Simulation summary

Task: estimate the r²SCAN result for the 119Sn Mössbauer parameters of Sr<sub>3</sub>Ga<sub>4</sub>Sn<sub>4</sub> (space group Immm, orthorhombic).
Answer: average Mössbauer isomer shift (IS) referenced to CaSnO<sub>3</sub> or SnO<sub>2</sub> 2.10 mm/s

Task: estimate the r²SCAN result for the 119Sn Mössbauer spectrum of GdRu4Sn6 (space group I-42m).
Answer: average Mössbauer isomer shift (IS) referenced to CaSnO<sub>3</sub> or SnO<sub>2</sub> 1.87 mm/s

Task: estimate the r²SCAN result for the 119Sn Mössbauer parameters of InSn<sub>4</sub>Bi (space group C2/m, monoclinic).
Answer: average Mössbauer isomer shift (IS) referenced to CaSnO<sub>3</sub> or SnO<sub>2</sub> 2.72 mm/s

Q: What does r²SCAN give for the 119Sn Mössbauer parameters of ZrNb<sub>6</sub>Sn<sub>6</sub> (space group P6/mmm, hexagonal)?
A: The average Mössbauer isomer shift (IS) referenced to CaSnO<sub>3</sub> or SnO<sub>2</sub> is 1.79 mm/s.

Q: What does r²SCAN give for the 119Sn Mössbauer parameters of Ca<sub>2</sub>Pt<sub>2</sub>InSn<sub>3</sub> (space group Cm, monoclinic)?
A: The average Mössbauer isomer shift (IS) referenced to CaSnO<sub>3</sub> or SnO<sub>2</sub> is 1.90 mm/s.

Q: What does r²SCAN give for the 119Sn Mössbauer parameters of Sr<sub>3</sub>Ag<sub>4</sub>Sn<sub>4</sub> (space group Immm, orthorhombic)?
A: The average Mössbauer isomer shift (IS) referenced to CaSnO<sub>3</sub> or SnO<sub>2</sub> is 1.99 mm/s.

Task: estimate the r²SCAN result for the 119Sn Mössbauer parameters of LaIrSn<sub>2</sub> (space group Cmcm, orthorhombic).
Answer: average Mössbauer isomer shift (IS) referenced to CaSnO<sub>3</sub> or SnO<sub>2</sub> 1.71 mm/s

Q: What does r²SCAN give for the 119Sn Mössbauer spectrum of RhCu2Sn4 (space group R-3m)?
A: The average Mössbauer isomer shift (IS) referenced to CaSnO<sub>3</sub> or SnO<sub>2</sub> is 2.10 mm/s.

Task: estimate the r²SCAN result for the 119Sn Mössbauer spectrum of Ca4Sn5Ge2 (space group P2/m).
Answer: average Mössbauer isomer shift (IS) referenced to CaSnO<sub>3</sub> or SnO<sub>2</sub> 2.29 mm/s

Q: What does r²SCAN+rVV10 give for the 119Sn Mössbauer parameters of CsKSn<sub>2</sub>Bi<sub>2</sub> (space group P3m1, trigonal)?
A: The average Mössbauer isomer shift (IS) referenced to CaSnO<sub>3</sub> or SnO<sub>2</sub> is 2.48 mm/s.

Task: estimate the r²SCAN result for the 119Sn Mössbauer parameters of PdPt<sub>2</sub>Sn<sub>4</sub> (space group C2/m, monoclinic).
Answer: average Mössbauer isomer shift (IS) referenced to CaSnO<sub>3</sub> or SnO<sub>2</sub> 2.05 mm/s

Task: estimate the r²SCAN result for the 119Sn Mössbauer parameters of Sn<sub>6</sub>TaOF<sub>15</sub> (space group Cc, monoclinic).
Answer: average Mössbauer isomer shift (IS) referenced to CaSnO<sub>3</sub> or SnO<sub>2</sub> 3.60 mm/s

Q: What does r²SCAN give for the 119Sn Mössbauer parameters of MgNi<sub>4</sub>Sn<sub>6</sub> (space group I-42m, tetragonal)?
A: The average Mössbauer isomer shift (IS) referenced to CaSnO<sub>3</sub> or SnO<sub>2</sub> is 2.03 mm/s.

Task: estimate the r²SCAN+rVV10 result for the 119Sn Mössbauer parameters of Sn<sub>3</sub>SeS<sub>2</sub> (space group P-3m1, trigonal).
Answer: average Mössbauer isomer shift (IS) referenced to CaSnO<sub>3</sub> or SnO<sub>2</sub> 3.75 mm/s

Q: What does r²SCAN give for the 119Sn Mössbauer spectrum of YMn6Ga2Sn4 (space group P6/mmm)?
A: The average Mössbauer isomer shift (IS) referenced to CaSnO<sub>3</sub> or SnO<sub>2</sub> is 2.03 mm/s.

Q: What does r²SCAN give for the 119Sn Mössbauer spectrum of Mg8Sn4Bi (space group Pm-3m)?
A: The average Mössbauer isomer shift (IS) referenced to CaSnO<sub>3</sub> or SnO<sub>2</sub> is 1.97 mm/s.